Calculated properties

crystal, space group, case, method, remark, result
3C-silicon carbide, "F-43m, #216", "Ga_Si defect, 3C polytype, charge 0, spin 1/2, about C3v symmetry, nucleus: C with 4 Si at 1.88 to 1.89 Å, 6.31 Å from the atom with the most spin, mean of 3 alike", r²SCAN on HSE06 geometries, in a test radical the isotropic part was over 25% off the all-electron value, isotropic ¹³C hyperfine coupling a 3.17 MHz; axial ¹³C hyperfine coupling b (A∥ = a + 2b) 1.85 MHz
polar orthorhombic (Pca21) ZrO2 with Y on 6.25% of the cation sites and Nb on 6.25% of the cation sites, -, "(001) film at +2% biaxial strain, one quasi-random Zr28Y2Nb2O64 cell, uniform polarization reversal through the tetragonal structure", HSE06 on r²SCAN+rVV10 geometries, "not checked against measurements; the path passes a structure below both polar states; the band's highest image may be no saddle; the tetragonal structure is no minimum here, so the path may pass by others", switching barrier 18.3 meV per formula unit
"beryllium- and silicon-codoped wurtzite GaN, with 16.7% and 16.7% of cation sites occupied, respectively", -, "stress-free, one quasi-random Ga32Be8Si8N48 cell, lowest unconstrained path found for polarization reversal in 48 formula units", LDA, not checked against measurements, switching barrier 105.2 meV per formula unit
amorphous In-Ga oxide (In:Ga = 1:2), -, "O atom (bonded to 1 In and 2 Ga at 1.82 to 2.14 Å), defect-free, quenched sample 4", LAK on r²SCAN geometries, such values missed their lab check; a learned potential made the glass, quadrupole coupling C_Q of ¹⁷O 5.49 MHz
interstitial H near the interface of pseudomorphic Al0.5Ga0.5N on GaN(0001), -, "6.3 Å into the Al0.5Ga0.5N from interface 1, the Ga face, (0001), of GaN against Al0.5Ga0.5N, bonded to 1 Ga + 1 N at charge +1, bonded to 2 Al + 1 Ga at charge -1", TASK, "one site in one model; the H stays a proton, with its electrons on the stack's own atoms; its depth differs with its charge; the same calculation in HSE06 missed its lab check", effective correlation energy U (charge 0) -2.26 eV
a-InGaZnO4 obtained at a quenching rate of 3 K ps⁻¹, -, "O atom (bonded to 2 Ga and 1 Zn; 3.54 Å from the defect) at an O vacancy (charge +2; the missing O was bonded to 2 In and 2 Zn; nearest metals Zn at 2.1 Å, In at 2.2 Å, In at 2.3 Å, Zn at 2.5 Å and Ga at 2.7 Å)", r2SCAN, "not checked against measurements; a learned potential made the glass; includes a lasting rearrangement of the glass; without the cell's charged background, about 0.2 eV higher per unit of positive charge; with the core hole its sign may differ", initial-state O 1s binding-energy shift (relative to its element's mean in the defect-free film) 0.30 eV; initial-state O 1s binding-energy shift (relative to the same atom without the defect) 0.21 eV
gas-phase reaction Rh(hfac)(CO)2 + HCOOH → Rh(HCOO)(CO)2 + Hhfac, -, "Hhfac: hexafluoroacetylacetone (enol), hfac: hexafluoroacetylacetonate", ωB97X-D3(BJ), -, Rh-O distance (new bond in the first product) 2.11 Å; Rh-O Mayer bond order (new bond in the first product) 0.84; Hirshfeld charge on the Rh in the first product 0.28 e; H-O distance (new bond in the second product) 0.99 Å; H-O Mayer bond order (new bond in the second product) 0.88
m-zirconia, -, "Ag_Zr defect, net spin 0 μB at charge +1 and 1 μB at charge 0", HSE06, the same atoms are lower as another defect; the spin is unsure; one charge is never the lowest (negative U); from an extrapolated curve; such values missed their lab check, "relaxation energy (charge +1, from the geometry of charge 0) 4.39 eV"
β-silicon nitride, -, "C_Si-Ge_Si, charge -1, spin 1/2, about C1 symmetry, nucleus: C with 3 N at 1.43 to 1.45 Å, part of the defect and with the most spin", r²SCAN on HSE06 geometries, in a test radical the isotropic part was over 25% off the all-electron value, isotropic ¹³C hyperfine coupling a 210 MHz; axial ¹³C hyperfine coupling b (A∥ = a + 2b) 78.9 MHz
am-HfO2 with a surface OH concentration of 6.7 per nm², -, "F atom (bonded to C, and to Hf of the surface) of intact adsorbed CF2, coverage 0.84 per nm²", r²SCAN on r²SCAN+rVV10 geometries, "one small patch, and a learned potential made the glass; partly dissociated, with a bond stretched by over 18%; at best metastable, as a reacted form is lower; a bond of the surface opens", "Bader charge of F (ground state) -0.65 e; Bader charge of F (with the core hole, counting its charge) 0.02 e; adsorbate's gain of Bader electrons with the core hole (which overstates the charge transfer) 0.30"
reactant complex of the gas-phase reaction Ru(C2H5)Cp(CO) + Si(NH2)(OSiH3)3 → RuH(NHSi(OSiH3)3)(C2H5)Cp(CO), -, singlet; second reactant: a molecular model of an amino group on oxide; surface modeled: silicon oxynitride, ωB97X-D3(BJ), -, entropy at 298 K and 1 bar relative to the separated reactants -221.5 J/(mol K); total Hirshfeld charge on the first reactant's atoms -0.11 e
the reaction Ir(CH2CHCH2)(CO)3* → Ir(CH2CHCH)(CO)3* + H* on Ir(211) precovered with 7.7 NH per nm², -, 1.82 nm² cell, harmonic transition-state theory on RPBE//rev-vdW-DF2, "the barrier may be far too high, as the path may not begin at the reactant's lowest pose; the barrier may be far too high, as the top wasn't joined to the reactant; no saddle, as the path falls straight to the products; may be too fast, as any rise to the separated fragments isn't counted; further bonds break past the saddle", "log10 of the reaction probability per collision from the gas (300 °C, if the layer doesn't block it) -16.2"
non-crystalline Ga-Zn oxide of metal composition Ga:Zn = 1:1, -, "Zn atom (bonded to 4 O; 3.57 Å from the defect) at interstitial H (charge -1; as a hydroxyl; nearest metals Zn at 2.2 Å, Zn at 2.5 Å, Ga at 2.7 Å, Ga at 2.8 Å and Ga at 3.0 Å)", LAK on r²SCAN geometries, such values missed their lab check; a learned potential made the glass; metals trap two of the electrons, quadrupole coupling C_Q of ⁶⁷Zn 24.0 MHz
non-crystalline In-Zn oxide of metal composition In:Zn = 1:2, -, "O atom (bonded to 2 In and 1 Zn; 2.90 Å from the defect) at an O vacancy with one H 2.4 Å away (charge -1; as H on metal; the missing O was bonded to 2 In and 2 Zn; the metals nearest to the vacant site are In at 1.8 Å, Zn at 2.2 Å, In at 2.4 Å, Zn at 2.4 Å and Zn at 3.5 Å)", LAK on r²SCAN geometries, "such values missed their lab check; a learned potential made the glass; it may ionize in a larger cell; metals trap two of the electrons, and in HSE06 such forms are almost never as stable as charge +1", quadrupole coupling C_Q of ¹⁷O 5.91 MHz
AuAl2 (purple plague), "Fm-3m, #225", "unsupported (111) film with a thickness of 3.12 nm, made, 27 atomic layers, both faces Al-terminated and cut 0.87 Å above the next Au layer, 300 K, current along [10-1]", r2SCAN, not checked against measurements, ballistic conductance per width (Fermi level shifted by -0.2 eV) 23.6 G₀/nm; ballistic conductance per width (Fermi level shifted by -0.1 eV) 22.1 G₀/nm; ballistic conductance per width (Fermi level shifted by +0.1 eV) 23.2 G₀/nm; ballistic conductance per width (Fermi level shifted by +0.2 eV) 21.4 G₀/nm
C_Si defect near the polar-face SiO2/4H-SiC interface, -, "2.3 Å into the amorphous SiO2 from interface 2, the C face, (000-1), of 4H-SiC against SiO2, at a site bonded to 4 O", HSE06, one site in one model; includes a wider rearrangement of the stack; involves a charge that breaks a bond of the interface's own; not converged with the cell's size; this method missed its lab check; includes rebonding, mass-weighted displacement ΔQ between the charge states (0/-2) 21.6 amu^½ Å
Ru (ruthenium), "P63/mmc, #194", "N_i–S_Ru defect pair, 96-site supercell", RPBE on rescaled r²SCAN geometries, "not checked against measurements; the interaction reaches far, so further shells and periodic images may matter", "binding energy (of the most stable configuration found, positive if they attract) 0.934 eV"
C-type yttrium oxide, -, "Si_Y defect, on the Y site with 6 O neighbours at a mean 2.28 Å, net spin 1 μB at charge 0 and 0 μB at charge -1, in a metastable form at charge 0", HISS, it has rearranged away from the named sites; one charge is never the lowest (negative U), mass-weighted displacement ΔQ between the charge states (0/-1) 2.42 amu^½ Å; largest displacement of an atom between the charge states (0/-1) 0.15 Å
the reaction AlH(CH3)2* → AlH(CH3)* + CH3* on Al-terminated Al3Ta(110) precovered with 8.6 CH3 per nm², -, 1.4 nm² cell, optB88-vdW//rev-vdW-DF2, "the same calculation in rev-vdW-DF2 missed its lab check on clean surfaces' barriers; an adsorbed state may be short-lived; the layer has a lower arrangement that the search missed; the surface itself rearranges; the layer rearranges into a higher form than its reference, and a lower one may exist; only an estimate, as no saddle converged; a reactant or product has no intact minimum", activation barrier from the adsorbed reactant 0.68 eV
the aqueous cleavage of the Si-Si bond of SiH(SiH3)2-SiH3 (a cluster model of silicon) by F⁻, -, "no further explicit waters, etchant at 1 mol/L, associative path", DLPNO-CCSD(T)/CBS//B3LYP-D4 plus ωB97M-V/SMD solvation, "this method missed its lab check; no saddle was found, so a constrained structure stands in for it; with so few waters the separated reactants lie too high, so the etchant seems too reactive", "Gibbs energy of the second transition state relative to the separated reactants (Si-Si breaks, 25 °C) 43.5 kJ/mol"
PtAl2 (platinum dialuminide), "Fm-3m, #225", "tungsten diffusion via vacancies, on Al's site, paired with a vacancy of Al", r2SCAN, -, Bader charge of W (at the transition state) 0.62 e; magnetic moment of W (at the transition state) 0.91 μB; relaxation volume (at the transition state) -1.9 Å³; shortest W-Pt distance (at the transition state) 2.50 Å; shortest W-Al distance (at the transition state) 2.75 Å
α-gallium nitride, -, "Ge_Ga-Li_Ga, charge +1, spin 1, about C1 symmetry, nucleus: Ge with 4 N at 1.83 to 1.90 Å, part of the defect, 3.87 Å from the atom with the most spin", DD-PBE0 on HSE06 geometries, the isotropic part lacks core polarization, isotropic ⁷³Ge hyperfine coupling a 0.43 MHz; axial ⁷³Ge hyperfine coupling b (A∥ = a + 2b) -0.04 MHz
reaction Ru(tmm)(CO)3* → Ru(CH2C(CH)CH2)(CO)3* + H* on Al-terminated RuAl(100) precovered with 16.1 H per nm², -, "1.61 nm² cell, tmm: trimethylenemethane", harmonic transition-state theory on optB88-vdW//rev-vdW-DF2, "the same calculation in rev-vdW-DF2 missed its lab check on clean surfaces' barriers; any barrier to entering the layer is left out; may be too fast, as any rise to the separated fragments isn't counted", "log10 of the reaction probability per collision from the gas (300 °C, if the layer doesn't block it) 0.0"
(CH3)2NNH2 on N(CH3)2-precovered Mo(110) (4.5 N(CH3)2/nm²), -, 1.12 nm² cell, RPBE//rev-vdW-DF2, "the same calculation in rev-vdW-DF2 missed its lab check on clean surfaces; the layer rearranges into a higher form than its reference, and a lower one may exist", adsorption energy (negative if bound) 1.03 eV; change in adsorption energy from the clean surface (positive if weaker) 1.65 eV